With HSE, we obtain for C on O's site next to P on Si's site in alpha-quartz SiO2 [P3221] (net spin 0 μB at charge +3 and 1 μB at charge +2) (remark: one charge is never the lowest (negative U); the pair isn't bound at some charges; an unsure charge correction) a mass-weighted displacement ΔQ between the charge states (+3/+2) of 9.09 amu^½ Å and a largest displacement of an atom between the charge states (+3/+2) of 0.81 Å. With HISS, we obtain for Au on the Hf site (AuHf) in ordered Hf<sub>0.5</sub>Zr<sub>0.5</sub>O<sub>2</sub> [Pc, no. 7] (M<sub>tot</sub> = 0 μ_B at q = -1, M<sub>tot</sub> = 1 μ_B at q = -2) a mass-weighted displacement ΔQ between the charge states (-1/-2) of 2.13 amu^½ Å and a largest displacement of an atom between the charge states (-1/-2) of 0.18 Å. Calculations on Ag on the In site (AgIn) in zincblende indium(III) phosphide (M<sub>tot</sub> = 2 μ_B at q = 0, M<sub>tot</sub> = 1 μ_B at q = -1) with r²SCAN yield a mass-weighted displacement ΔQ between the charge states (0/-1) of 1.93 amu^½ Å and a largest displacement of an atom between the charge states (0/-1) of 0.07 Å. Calculations on a defect pair of Ge on the Ga site and a Ga-site vacancy (GeGa–VGa) in wurtzite gallium(III) nitride [P6<sub>3</sub>mc, no. 186] (M<sub>tot</sub> = 1 μ_B at q = -1, M<sub>tot</sub> = 0 μ_B at q = -2) with HSE yield a mass-weighted displacement ΔQ between the charge states (-1/-2) of 1.62 amu^½ Å and a largest displacement of an atom between the charge states (-1/-2) of 0.09 Å. Calculations on an interstitial Pt atom (Pt<sub>i</sub>) in alpha-aluminum oxide (M<sub>tot</sub> = 0 μ_B at q = +2, M<sub>tot</sub> = 1 μ_B at q = +1) with HSE yield a mass-weighted displacement ΔQ between the charge states (+2/+1) of 6.32 amu^½ Å and a largest displacement of an atom between the charge states (+2/+1) of 0.39 Å. With HISS, we obtain for vanadium on the La site in hexagonal lanthana (spin magnetic moments of 3 and 4 μB in charge states -1 and -2, respectively, metastable in charge state -1) (remark: it has rearranged away from the named sites) a mass-weighted displacement ΔQ between the charge states (-1/-2) of 2.95 amu^½ Å and a largest displacement of an atom between the charge states (-1/-2) of 0.27 Å. With HSE, we obtain for a defect pair of Zn on the Al site and a N-site vacancy (ZnAl–VN) in wurtzite aluminum nitride [P6<sub>3</sub>mc, no. 186] (M<sub>tot</sub> = 0 μ_B at q = 0, M<sub>tot</sub> = 1 μ_B at q = -1) a mass-weighted displacement ΔQ between the charge states (0/-1) of 1.86 amu^½ Å and a largest displacement of an atom between the charge states (0/-1) of 0.15 Å. With DD-r2SCAN, we obtain for a defect pair of Cu on the Zn site and an O-site vacancy (CuZn–VO) in B4 zinc(II) oxide (M<sub>tot</sub> = 1 μ_B at q = +2, M<sub>tot</sub> = 0 μ_B at q = +1) a mass-weighted displacement ΔQ between the charge states (+2/+1) of 2.45 amu^½ Å and a largest displacement of an atom between the charge states (+2/+1) of 0.22 Å. With HSE, we obtain for interstitial H in zinc-blende GaP [F-43m] (net spin 0 μB at charge +1 and 1 μB at charge 0, in a metastable form at charge +1) (remark: one charge is never the lowest (negative U)) a mass-weighted displacement ΔQ between the charge states (+1/0) of 3.50 amu^½ Å and a largest displacement of an atom between the charge states (+1/0) of 0.39 Å. With HISS, we obtain for Pd at a substitutional site (PdGe) in diamond-cubic germanium [Fd-3m, no. 227] (M<sub>tot</sub> = 0 μ_B at q = 0, M<sub>tot</sub> = 1 μ_B at q = -1) (remark: the spin is unsure) a mass-weighted displacement ΔQ between the charge states (0/-1) of 5.72 amu^½ Å and a largest displacement of an atom between the charge states (0/-1) of 0.21 Å. With DD-r2SCAN, we obtain for Be on C's site next to a vacancy of C in C [Fd-3m] (net spin 1 μB at charge +1 and 0 μB at charge 0) a mass-weighted displacement ΔQ between the charge states (+1/0) of 0.57 amu^½ Å and a largest displacement of an atom between the charge states (+1/0) of 0.12 Å. Calculations on Zr on Sc's site in cubic Sc2O3 [Ia-3] (on the Sc site with 6 O neighbours at a mean 2.12 Å, net spin 1 μB at charge 0 and 0 μB at charge -1) with HSE (remark: one charge is never the lowest (negative U)) yield a mass-weighted displacement ΔQ between the charge states (0/-1) of 2.02 amu^½ Å and a largest displacement of an atom between the charge states (0/-1) of 0.13 Å. With HSE06+D3(BJ), we obtain for an O vacancy near the interface of amorphous HfO<sub>2</sub> on one-layer WS<sub>2</sub> (5.1 Å from interface 2 in a-HfO<sub>2</sub>, coordinated by 3 Hf) (remark: one site in one model; one charge is only metastable; the defect moves or rebonds away from this site; not converged with the cell's size; a lower structure may be missing; this method missed its lab check; includes rebonding) a mass-weighted displacement ΔQ between the charge states (+2/0) of 17.8 amu^½ Å. Calculations on oxygen vacancy near the interface of (110)-oriented In<sub>0.5</sub>Ga<sub>0.5</sub>As with Al<sub>2</sub>O<sub>3</sub> (2.5 Å into the amorphous Al2O3 from interface 2, the lower (110) face of In0.5Ga0.5As against Al2O3, at a site bonded to 3 Al) with HSE (remark: one site in one model; includes a wider rearrangement of the stack; not converged with the cell's size; a lower structure may be missing; this method missed its lab check; includes rebonding) yield a mass-weighted displacement ΔQ between the charge states (+2/0) of 18.1 amu^½ Å. Calculations on a defect pair of As on the Si site and Cl on the C site (AsSi–ClC) in 4H-silicon carbide (Si on h and C on k, m = 0 μB at charge +2, m = 1 μB at charge +1, q = +1 in a metastable configuration) with r²SCAN yield a mass-weighted displacement ΔQ between the charge states (+2/+1) of 1.55 amu^½ Å and a largest displacement of an atom between the charge states (+2/+1) of 0.26 Å. With r²SCAN, we obtain for a defect pair of Ge at a substitutional site and Pt at a substitutional site (GeSi–PtSi) in c-silicon (M<sub>tot</sub> = 0 μ_B at q = +2, M<sub>tot</sub> = 1 μ_B at q = +1) (remark: the pair isn't bound at some charges; one charge would lose its carrier to a band) a mass-weighted displacement ΔQ between the charge states (+2/+1) of 2.00 amu^½ Å and a largest displacement of an atom between the charge states (+2/+1) of 0.10 Å. With HSE, we obtain for Ta on the Ga site (TaGa) in zincblende gallium(III) arsenide (M<sub>tot</sub> = 1 μ_B at q = +1, M<sub>tot</sub> = 2 μ_B at q = 0) a mass-weighted displacement ΔQ between the charge states (+1/0) of 1.29 amu^½ Å and a largest displacement of an atom between the charge states (+1/0) of 0.04 Å. Calculations on an N vacancy near the interface of Al2O3 on Al0.25Ga0.75N(0001) (0.9 Å into the Al0.25Ga0.75N from interface 2, the N face, (000-1), of Al0.25Ga0.75N against Al2O3, at a site bonded to 1 Al + 3 Ga) with HSE (remark: one site in one model; the defect moves or rebonds away from this site; includes a wider rearrangement of the stack; not converged with the cell's size; this method missed its lab check; includes rebonding) yield a mass-weighted displacement ΔQ between the charge states (+3/+1) of 19.5 amu^½ Å. Calculations on a defect pair of an interstitial F atom and an interstitial H atom (F<sub>i</sub>–H<sub>i</sub>) in bixbyite indium(III) oxide (M<sub>tot</sub> = 1 μ_B at q = +1, M<sub>tot</sub> = 0 μ_B at q = 0) with HISS yield a mass-weighted displacement ΔQ between the charge states (+1/0) of 3.42 amu^½ Å and a largest displacement of an atom between the charge states (+1/0) of 0.20 Å. With HSE, we obtain for interstitial hydrogen near the 4H-SiC(11-20)/SiO<sub>2</sub> interface (bonded to 1 C + 1 Si at q = +1 and to 4 Si at q = -1, 4H-SiC, 6.8 Å from interface 1) (remark: one site in one model; its depth differs with its charge; this method missed its lab check; includes rebonding) a mass-weighted displacement ΔQ between the charge states (+1/-1) of 4.3 amu^½ Å. Calculations on C on Si's site next to C on Si's site in β-Si3N4 [P63/m] (net spin 0 μB at charge 0 and 1 μB at charge -1, in a metastable form at charge -1) with HISS (remark: one charge is never the lowest (negative U); the pair isn't bound at some charges) yield a mass-weighted displacement ΔQ between the charge states (0/-1) of 0.94 amu^½ Å and a largest displacement of an atom between the charge states (0/-1) of 0.15 Å. Calculations on a defect pair of P on the Ge site and a Si-site vacancy (PGe–VSi) in zincblende Si<sub>0.5</sub>Ge<sub>0.5</sub> (alloy with ordered site occupancy, spin-only moment 2 μ_B at charge state -1, 1 μ_B at charge state -2) with DD-r2SCAN (remark: the spin is unsure) yield a mass-weighted displacement ΔQ between the charge states (-1/-2) of 2.57 amu^½ Å and a largest displacement of an atom between the charge states (-1/-2) of 0.14 Å. With HSE, we obtain for Ni on Zr's site in monoclinic ZrO2 [P21/c] (net spin 2 μB at charge 0 and 1 μB at charge -1) (remark: the same atoms are lower as another defect) a mass-weighted displacement ΔQ between the charge states (0/-1) of 2.69 amu^½ Å and a largest displacement of an atom between the charge states (0/-1) of 0.19 Å. Calculations on a defect pair of Al on the Ga site and an O-site vacancy (AlGa–VO) in monoclinic gallium(III) oxide (CN(Ga site) = 6 O at 2.00 Å on average, CN(O site) = 3 Ga at 1.87 Å on average, total moment 1 μ_B in the +1 charge state and 0 μ_B in the 0 charge state, using the metastable structure of the +1 charge state) with r²SCAN (remark: one charge is never the lowest (negative U); the pair isn't bound at some charges) yield a mass-weighted displacement ΔQ between the charge states (+1/0) of 3.25 amu^½ Å and a largest displacement of an atom between the charge states (+1/0) of 0.24 Å. With HSE, we obtain for an O vacancy near the interface of HfO2/SiO2 on Si(001) (model 2) (1.1 Å into the amorphous HfO2 from interface 3, the second interface of SiO2 with HfO2, at a site bonded to 2 Hf + 1 Si) (remark: one site in one model; one charge is only metastable; includes a wider rearrangement of the stack; not converged with the cell's size; a lower structure may be missing; this method missed its lab check; includes rebonding) a mass-weighted displacement ΔQ between the charge states (+2/+1) of 18.5 amu^½ Å. With HSE, we obtain for H interstitial near the interfaces of ZrO<sub>2</sub> on SiO<sub>2</sub> on Si(001) (interface 2 (first one between SiO<sub>2</sub> and ZrO<sub>2</sub>), 2.1 Å into a-SiO<sub>2</sub>, bonded to 1 O (charge +1) or 1 Zr (charge -1)) (remark: one site in one model; one charge is only metastable; this method missed its lab check; includes rebonding) a mass-weighted displacement ΔQ between the charge states (+1/0) of 7.0 amu^½ Å.